Calculated properties

F/NH-terminated amorphous Si3N4 (4.3 F nm⁻², 4.3 NH nm⁻²), Mo(CO)6 adsorbed, in-plane cell area 1.16 nm² / transition-state theory on HSE06-D3(BJ)//r2SCAN+rVV10 (remark: not checked against measurements; one patch of a glass that a learned potential made; the slab has a lower form) / Arrhenius E_a for molecular desorption at 250 °C: 0.58 eV / log10 of the molecular desorption rate constant in s⁻¹ at 150 °C: 9.8 / log10 of the molecular desorption rate constant in s⁻¹ at 250 °C: 11.2 / log10 of the molecular desorption rate constant in s⁻¹ at 350 °C: 12.1 / log10 of the molecular desorption rate constant in s⁻¹ at 450 °C: 12.7
amorphous HfO2 with 6.7×10¹⁴ OH/cm², bis(cyclopentadienyl)dimethylhafnium adsorbed on a full inhibitor layer of bis(dimethylamino)dimethylsilane (bound by SiMe2(NMe2)2 + H* → SiC4H12N* + C2H7N; 1.7 per nm²), in-plane cell area 1.19 nm² / transition-state theory on ωB97M-V//r2SCAN+rVV10 (remark: not checked against measurements; one patch of a glass that a learned potential made; with estimated vibrations) / Arrhenius E_a for molecular desorption at 250 °C: 0.65 eV / log10 of the molecular desorption rate constant in s⁻¹ at 150 °C: 10.1 / log10 of the molecular desorption rate constant in s⁻¹ at 250 °C: 11.6 / log10 of the molecular desorption rate constant in s⁻¹ at 350 °C: 12.6
methylated amorphous SiO2 (a model of SiOCH), with 2.8 Si-CH3 and 1.4 OH per nm², H2O adsorbed on a full inhibitor layer of butylphosphonic acid (bound by BuPO3H2 + OH* → PC4H10O3* + H2O; 0.7 per nm²), 1.45 nm² cell / transition-state theory on HSE06-D3(BJ)//r2SCAN+rVV10 (remark: r2SCAN+rVV10 missed its lab check on layers' densities and losses; one patch of a glass that a learned potential made; the slab may have a lower form) / Arrhenius E_a for molecular desorption at 250 °C: 0.40 eV / log10 of the molecular desorption rate constant in s⁻¹ at 150 °C: 11.0 / log10 of the molecular desorption rate constant in s⁻¹ at 250 °C: 12.0 / log10 of the molecular desorption rate constant in s⁻¹ at 350 °C: 12.6 / log10 of the molecular desorption rate constant in s⁻¹ at 450 °C: 13.0
Cu2O(100) with 5.6 bridging OH per nm² (a model of copper's native oxide), bis(ethylcyclopentadienyl)ruthenium adsorbed on a full inhibitor layer of aniline (bound by aniline + OH* → C6H6N* + H2O; 4.2 per nm²), 1.43 nm² cell / transition-state theory on HSE06-D3(BJ)//r2SCAN+rVV10 (remark: not checked against measurements; with estimated vibrations) / Arrhenius E_a for molecular desorption at 250 °C: 0.63 eV / log10 of the molecular desorption rate constant in s⁻¹ at 150 °C: 10.8 / log10 of the molecular desorption rate constant in s⁻¹ at 250 °C: 12.2
a-WO3 with 4.1 OH/nm² (W native oxide model), bis(ethylcyclopentadienyl)ruthenium adsorbed on a full inhibitor layer of bis(dimethylamino)dimethylsilane (bound by SiMe2(NMe2)2 + 2 H* → SiC4H13N* + C2H7N; 2.0 per nm²), in-plane cell area 1.46 nm² / transition-state theory on r2SCAN+rVV10 (remark: not checked against measurements; one patch of a glass that a learned potential made; with estimated vibrations) / Arrhenius E_a for molecular desorption at 250 °C: 0.70 eV / log10 of the frequency factor for molecular desorption in s⁻¹ at 250 °C: 18.2 / log10 of the molecular desorption rate constant in s⁻¹ at 150 °C: 9.9 / log10 of the molecular desorption rate constant in s⁻¹ at 250 °C: 11.5 / log10 of the molecular desorption rate constant in s⁻¹ at 350 °C: 12.5
clean Cu(111), diethyl disulfide adsorbed, in-plane cell area 0.88 nm² / transition-state theory on optB88-vdW//r2SCAN+rVV10 (remark: not checked against measurements; crowded by its periodic images) / Arrhenius E_a for molecular desorption at 250 °C: 1.10 eV / log10 of the molecular desorption rate constant in s⁻¹ at 150 °C: 3.9 / log10 of the molecular desorption rate constant in s⁻¹ at 250 °C: 6.5 / log10 of the molecular desorption rate constant in s⁻¹ at 350 °C: 8.2 / log10 of the molecular desorption rate constant in s⁻¹ at 450 °C: 9.4
clean Ru(0001), bis(cyclopentadienyl)ruthenium adsorbed, in-plane cell area 1.01 nm² / transition-state theory on r2SCAN+rVV10 (remark: crowded by its periodic images; the adsorbed molecule has a nearly broken bond) / Arrhenius E_a for molecular desorption at 250 °C: 2.72 eV / log10 of the frequency factor for molecular desorption in s⁻¹ at 250 °C: 16.7 / log10 of the molecular desorption rate constant in s⁻¹ at 150 °C: -15.7 / log10 of the molecular desorption rate constant in s⁻¹ at 250 °C: -9.5 / log10 of the molecular desorption rate constant in s⁻¹ at 350 °C: -5.3 / log10 of the molecular desorption rate constant in s⁻¹ at 450 °C: -2.3
clean Mo(110), H2 adsorbed on a full inhibitor layer of (dimethylamino)trimethylsilane (bound by SiMe3(NMe2) → SiC5H14N* + ½ H2; 2.0 per nm²), in-plane cell area 1.54 nm² / transition-state theory on r2SCAN+rVV10 (remark: this method missed its lab check on layers' densities and losses) / Arrhenius E_a for molecular desorption at 250 °C: 0.20 eV / log10 of the frequency factor for molecular desorption in s⁻¹ at 250 °C: 14.8 / log10 of the molecular desorption rate constant in s⁻¹ at 150 °C: 12.4 / log10 of the molecular desorption rate constant in s⁻¹ at 250 °C: 12.9